According to r2SCAN+rVV10, C17H10ClF4N3 in P-1 has a nearest-neighbour C–H distance of 1.08 angstrom, a nearest-neighbour C–N distance of 1.31 angstrom, a nearest-neighbour C–F distance of 1.33 angstrom, a distance between nearest carbon atoms of 1.34 angstrom and a nearest-neighbour C–Cl distance of 1.74 angstrom.

According to DFT (r2SCAN), Au2 Ru1 Sc3 in P4/mmm, No. 123 has a nearest-neighbour Sc–Ru distance of 2.78 angstrom and a nearest-neighbour Sc–Au distance of 2.92 angstrom.

At the DFT (r2SCAN) level, ordered ZnGa2.5Al0.5 in Immm, No. 71 shows a distance between nearest gallium atoms of 2.84 angstrom, a nearest-neighbour Zn–Al distance of 2.84 angstrom and a nearest-neighbour Zn–Ga distance of 2.84 angstrom.

At the DFT (r2SCAN) level, As2 Cr2 H1 Na2 in I4/mmm, No. 139 shows a nearest-neighbour Cr–H distance of 1.98 angstrom, a nearest-neighbour Cr–As distance of 2.59 angstrom and a nearest-neighbour Na–H distance of 2.64 angstrom.

At the r2SCAN+rVV10 level, Cu1 Te5 Y6 in C2/m, No. 12 shows a nearest-neighbour Y–Cu distance of 2.75 angstrom and a nearest-neighbour Y–Te distance of 3.07 angstrom.

At the DFT (r2SCAN) level, Ag4 Ca1 P2 in R-3m, No. 166 shows a nearest-neighbour Ag–P distance of 2.59 angstrom and a nearest-neighbour Ca–P distance of 3.09 angstrom.

At the DFT (r2SCAN) level, Ag4 Al3 in Immm, No. 71 shows a nearest-neighbour Ag–Al distance of 2.73 angstrom.

At the DFT (r2SCAN) level, Cu2 Ge1 La2 Si1 in P-6m2, No. 187 shows a nearest-neighbour Cu–Ge distance of 2.46 angstrom, a nearest-neighbour Cu–Si distance of 2.46 angstrom and a nearest-neighbour La–Cu distance of 3.21 angstrom.

According to r2SCAN+rVV10, C18H24N4O8S2 in P-1 has a nearest-neighbour H–O distance of 0.98 angstrom, a nearest-neighbour H–N distance of 1.02 angstrom, a nearest-neighbour C–H distance of 1.08 angstrom, a nearest-neighbour C–N distance of 1.34 angstrom, a distance between nearest carbon atoms of 1.36 angstrom and a nearest-neighbour O–S distance of 1.46 angstrom.

At the DFT (r2SCAN) level, BaYBO4 in P21/m shows a nearest-neighbour B–O distance of 1.47 angstrom, a nearest-neighbour Y–O distance of 2.26 angstrom and a nearest-neighbour Ba–O distance of 2.65 angstrom.

At the r2SCAN+rVV10 level, Br4 Ca1 Ga2 in C2/m, No. 12 shows a nearest-neighbour Ca–Br distance of 2.88 angstrom and a nearest-neighbour Ga–Br distance of 2.92 angstrom.

According to r2SCAN+U, Cr1 O3 Y1 in R-3c, No. 167 has a nearest-neighbour Cr–O distance of 1.96 angstrom and a nearest-neighbour Y–O distance of 2.21 angstrom.

According to DFT (r2SCAN), Fe3 Zn2 in P-1, No. 2 has a distance between nearest iron atoms of 2.40 angstrom and a nearest-neighbour Fe–Zn distance of 2.52 angstrom.

According to DFT (r2SCAN), Ga1 Hf1 Ti1 Zn1 in I-4m2, No. 119 has a nearest-neighbour Hf–Ga distance of 2.84 angstrom, a nearest-neighbour Hf–Zn distance of 2.84 angstrom and a nearest-neighbour Ti–Zn distance of 2.84 angstrom.

At the r2SCAN+rVV10 level, LiPb2SbSe4 in Imma shows a nearest-neighbour Li–Se distance of 2.79 angstrom, a nearest-neighbour Sb–Se distance of 2.85 angstrom and a nearest-neighbour Pb–Se distance of 3.01 angstrom.

According to r2SCAN+U, Ac1 Ni1 O6 Rh1 in P312, No. 149 has a nearest-neighbour Ni–O distance of 1.86 angstrom, a nearest-neighbour Rh–O distance of 1.94 angstrom and a nearest-neighbour Ac–O distance of 2.51 angstrom.

According to DFT (r2SCAN), Ag1 Bi1 Ga1 In1 in F-43m, No. 216 has a nearest-neighbour Ag–Bi distance of 3.14 angstrom, a nearest-neighbour Ag–In distance of 3.14 angstrom and a nearest-neighbour In–Ga distance of 3.14 angstrom.

At the r2SCAN+rVV10 level, Mo2 Nb1 Te6 in C2/m, No. 12 shows a nearest-neighbour Mo–Te distance of 2.65 angstrom and a nearest-neighbour Nb–Te distance of 2.77 angstrom.

According to DFT (r2SCAN), Al1 Ca2 O6 Rh1 in C2/m, No. 12 has a nearest-neighbour Al–O distance of 1.89 angstrom, a nearest-neighbour Rh–O distance of 1.95 angstrom and a nearest-neighbour Ca–O distance of 2.30 angstrom.

At the DFT (r2SCAN) level, Cu1 In1 Se3 Ti1 in Cmcm, No. 63 shows a nearest-neighbour Cu–Se distance of 2.37 angstrom, a nearest-neighbour Ti–Se distance of 2.61 angstrom and a nearest-neighbour In–Se distance of 3.19 angstrom.

According to DFT (r2SCAN), Ag5 Pt1 in Cm, No. 8 has a distance between nearest silver atoms of 2.85 angstrom and a nearest-neighbour Pt–Ag distance of 2.85 angstrom.

According to DFT (r2SCAN), Ag1 Ba1 Ge1 Li1 S4 in I-4, No. 82 has a nearest-neighbour Ge–S distance of 2.22 angstrom, a nearest-neighbour Li–S distance of 2.50 angstrom, a nearest-neighbour Ag–S distance of 2.62 angstrom and a nearest-neighbour Ba–S distance of 3.21 angstrom.

According to r2SCAN+rVV10, Al1 Hg1 Se1 in P-6m2, No. 187 has a nearest-neighbour Al–Se distance of 2.44 angstrom, a nearest-neighbour Hg–Al distance of 2.60 angstrom and a distance between nearest mercury atoms of 3.69 angstrom.

According to r2SCAN+rVV10, Ag2 Cd1 Cs2 in R-3m, No. 166 has a nearest-neighbour Ag–Cd distance of 2.83 angstrom and a nearest-neighbour Cs–Ag distance of 3.42 angstrom.